DFT results

Formula & Method & Remark & Result \\
\hline
YNiBi(110) (F$\bar{4}$3m)/AgGaTe$_2$(101) (I$\bar{4}$2d) interface & r²SCAN+rVV10 & - & work of separation W$_{sep}$ 1.28 J/m^2; shortest distance across the interface 2.57 Å; interface dipole barrier -0.73 eV \\
GaAs(110) (F$\bar{4}$3m)/FeAs$_2$(010) (Pnnm) interface & r²SCAN+rVV10 & - & work of separation W$_{sep}$ 0.83 J/m^2; shortest distance across the interface 2.43 Å; interface dipole barrier -0.53 eV \\
BaNb$_4$O$_6$(001) (P4/mmm)/Co$_2$AlSi$_2$(01$\bar{1}$1) (P$\bar{3}$m1) interface & r²SCAN+rVV10 & - & work of separation W$_{sep}$ 1.27 J/m^2; shortest distance across the interface 2.12 Å; ΔΦ (film relative to the substrate) -1.87 eV \\
Pt$_3$Te$_4$(0001) (R$\bar{3}$m)/Ba$_3$SiO$_5$(112) (I4/mcm) interface & r²SCAN+rVV10 & this method failed a lab check: work of separation & work of separation W$_{sep}$ 0.37 J/m^2 \\
PtSe$_2$(0001) (P$\bar{3}$m1)/TaO$_2$(100) (P4$_2$/mnm) interface & r²SCAN+rVV10 & - & work of separation W$_{sep}$ 0.20 J/m^2; shortest distance across the interface 2.92 Å; ΔΦ (film relative to the substrate) 0.62 eV \\
I-42d CuGaTe2(110) on I-42d CdSnP2(110) & r²SCAN+rVV10 & - & ideal work of separation 1.36 J/m^2; minimum film–substrate interatomic distance 2.22 Å; interface dipole potential step -0.12 eV \\
LaPd$_3$(100) (Pm$\bar{3}$m)/TaN(100) (Fm$\bar{3}$m) interface & r²SCAN+rVV10 & - & work of separation W$_{sep}$ 2.46 J/m^2; shortest distance across the interface 2.29 Å; ΔΦ (film relative to the substrate) 1.67 eV \\
BeTe(110) (F$\bar{4}$3m)/AlInP$_2$(100) (P$\bar{4}$m2) [zincblende (110)] interface, coincidence cell 2 & r²SCAN+rVV10 & - & ideal work of separation 1.68 J/m^2; minimum film–substrate interatomic distance 2.14 Å; interface dipole potential step -0.14 eV \\